Calculated properties

molybdenum (Mo) (Im-3m), Ni_Mo + C_i defect complex, 108-site supercell, 3.59 Å apart, sharing 2 host neighbours, C beside 6 Mo / DFT (r2SCAN) / shortest C-Mo interatomic distance: 1.95 angstrom